Computed values

PBEsol run on CrMoNi8 (P4/m, No. 83) finished: electronic DOS in a window of about ±0.2 eV centered on the Fermi energy = 1.170 states/eV per atom
MS-PBEl run on MgSc2In (Fm-3m, No. 225) finished: electronic DOS in a window of about ±0.2 eV centered on the Fermi energy = 0.825 states/eV per atom, average vF = 2.637 10⁵ m/s
TPSS run on Pb3Ge5 (Amm2, No. 38) finished: electronic DOS in a window of about ±0.2 eV centered on the Fermi energy = 0.195 states/eV per atom
PBEsol run on ordered Sn0.125Si0.375Ge0.5 (R3m, No. 160) finished: electronic DOS in a window of about ±0.2 eV centered on the Fermi energy = 0.076 states/eV per atom
mBEEF run on AgTlSe2 (R-3m, No. 166), biaxially strained by +1.2% in the (11-20) plane finished: electronic DOS in a window of about ±0.2 eV centered on the Fermi energy = 0.612 states/eV per atom, average vF = 4.602 10⁵ m/s, energy difference ΔE with respect to the unstrained lattice = 1.541 meV per atom, avg. in-plane stress (+ = tension) = 0.624 GPa
r2SCAN+rVV10 run on base-centered orthorhombic (BCO) NiTi, -1.5% equibiaxial strain in (001), other strain components zero finished: electronic DOS in a window of about ±0.2 eV centered on the Fermi energy = 0.467 states/eV per atom, average vF = 2.689 10⁵ m/s, energy difference ΔE with respect to the unstrained lattice = 6.819 meV per atom, avg. in-plane stress (+ = tension) = -5.755 GPa
mBEEF run on TiAu4 (I4/m, No. 87), biaxially strained by +2.4% in the (110) plane (remark: doubtful: the average over energy may be far from the value at the Fermi level itself, and can even change the other way) finished: electronic DOS in a window of about ±0.2 eV centered on the Fermi energy = 0.584 states/eV per atom
LDA run on Ti3S5Se (Cm, No. 8) finished: electronic DOS in a window of about ±0.2 eV centered on the Fermi energy = 0.210 states/eV per atom
HSEsol+SOC run on Ba2Mn2FeCoP4 (C222, No. 21), pressurized to 3 GPa finished: electronic DOS in a window of about ±0.2 eV centered on the Fermi energy = 0.396 states/eV per atom
HSE06 run on GaAl3N3As (P3m1, No. 156), -2.4% equibiaxial strain in (0001), other strain components zero finished: electronic DOS in a window of about ±0.2 eV centered on the Fermi energy = 0.081 states/eV per atom, avg. in-plane stress (+ = tension) = -9.163 GPa
MS2 run on AlB2-type TaB2, uniaxial strain ∥ [11-20]: -1% finished: electronic DOS in a window of about ±0.2 eV centered on the Fermi energy = 0.335 states/eV per atom, average vF = 8.869 10⁵ m/s
HSEsol run on ordered BaMg1.5Zn0.5 (R-3m, No. 166) finished: electronic DOS in a window of about ±0.2 eV centered on the Fermi energy = 0.938 states/eV per atom
TPSS run on Ti2Cr (Cmcm), +1.2% uniaxial strain along [010] finished: electronic DOS in a window of about ±0.2 eV centered on the Fermi energy = 1.427 states/eV per atom
PBEsol run on PbSi3 (P3m1) finished: electronic DOS in a window of about ±0.2 eV centered on the Fermi energy = 0.204 states/eV per atom, average vF = 4.061 10⁵ m/s
LDA run on SrAuSn (P6_3/mmc, No. 194), lattice fixed to that of BaAuSn finished: electronic DOS in a window of about ±0.2 eV centered on the Fermi energy = 0.846 states/eV per atom
PBEsol+SOC run on Ca2MnO3 (Immm), on the lattice of Ca2CuO3 finished: electronic DOS in a window of about ±0.2 eV centered on the Fermi energy = 0.158 states/eV per atom, highest spin magnetic moment among all atomic sites = 2.997 Bohr magnetons, maximum absolute local orbital moment = 0.026 Bohr magnetons
HISS run on Ti4MoAl (P4/mmm) finished: electronic DOS in a window of about ±0.2 eV centered on the Fermi energy = 0.900 states/eV per atom
HSE06 run on Ta2NbWO6 (R3, No. 146) finished: electronic DOS in a window of about ±0.2 eV centered on the Fermi energy = 0.445 states/eV per atom
AM05 run on PbTe3 (P4/mmm, No. 123) (remark: doubtful: the k-mesh, or the interpolation on it, may be too coarse) finished: electronic DOS in a window of about ±0.2 eV centered on the Fermi energy = 0.428 states/eV per atom, average vF = 10.78 10⁵ m/s
r²SCAN run on Co4PdPt3 (I4/mmm, No. 139) finished: electronic DOS in a window of about ±0.2 eV centered on the Fermi energy = 0.783 states/eV per atom, spin polarization near the Fermi level = -65.07 %, highest spin magnetic moment among all atomic sites = 2.192 Bohr magnetons
HSE06 run on A15 Nb3Rh, +1% uniaxial deformation along [110], cell otherwise fixed finished: electronic DOS in a window of about ±0.2 eV centered on the Fermi energy = 0.389 states/eV per atom, energy difference ΔE with respect to the unstrained lattice = 1.829 meV per atom, uniaxial stress (tension positive) = 3.448 GPa
WC run on ZrAu2Ga (Fm-3m, No. 225) finished: electronic DOS in a window of about ±0.2 eV centered on the Fermi energy = 0.377 states/eV per atom
r2SCAN+SOC run on LaFe2Ge2 (I4/mmm, No. 139), uniaxial strain ∥ [100]: +0.8% finished: electronic DOS in a window of about ±0.2 eV centered on the Fermi energy = 0.679 states/eV per atom
vdW-DF3-opt2 run on Pt2Mo-type VNi2 (Immm, No. 71), uniaxial strain ∥ [001]: +3% finished: electronic DOS in a window of about ±0.2 eV centered on the Fermi energy = 0.866 states/eV per atom, average vF = 3.377 10⁵ m/s, energy difference ΔE with respect to the unstrained lattice = 7.494 meV per atom, uniaxial stress (tension positive) = 7.152 GPa
HSE06 run on Heusler ScPd2Sn, uniaxial strain ∥ [001]: +3% finished: electronic DOS in a window of about ±0.2 eV centered on the Fermi energy = 0.364 states/eV per atom, average vF = 6.394 10⁵ m/s
r²SCAN run on LaCuMnGe2 (I-4m2, No. 119) finished: electronic DOS in a window of about ±0.2 eV centered on the Fermi energy = 0.385 states/eV per atom, spin polarization near the Fermi level = -33.90 %, highest spin magnetic moment among all atomic sites = 3.845 Bohr magnetons
PBEsol run on PrCoSi (P4/nmm) finished: electronic DOS in a window of about ±0.2 eV centered on the Fermi energy = 2.126 states/eV per atom, spin polarization near the Fermi level = 68.28 %, highest spin magnetic moment among all atomic sites = 1.920 Bohr magnetons
HSE03 run on VRu2Zn (P4/mmm, No. 123), -1.5% uniaxial deformation along [110], cell otherwise fixed finished: electronic DOS in a window of about ±0.2 eV centered on the Fermi energy = 0.510 states/eV per atom, average vF = 4.430 10⁵ m/s, energy difference ΔE with respect to the unstrained lattice = 4.022 meV per atom, uniaxial stress (tension positive) = -6.688 GPa
r²SCAN run on YZrAg4 (Cmmm, No. 65) finished: electronic DOS in a window of about ±0.2 eV centered on the Fermi energy = 0.437 states/eV per atom, Drude plasma energy ħω_p averaged over directions = 2.936 eV, product of resistivity and electron mean free path, averaged over directions = 27.08 10⁻¹⁶ Ω m²
r²SCAN run on B3AlPSb3 (R3m, No. 160) finished: electronic DOS in a window of about ±0.2 eV centered on the Fermi energy = 0.168 states/eV per atom
LDA run on PdRh3 (P4/mmm, No. 123) finished: electronic DOS in a window of about ±0.2 eV centered on the Fermi energy = 1.458 states/eV per atom, average vF = 3.539 10⁵ m/s
mBEEF run on Nb2Ni (Fmmm, No. 69) finished: electronic DOS in a window of about ±0.2 eV centered on the Fermi energy = 0.784 states/eV per atom, average vF = 4.758 10⁵ m/s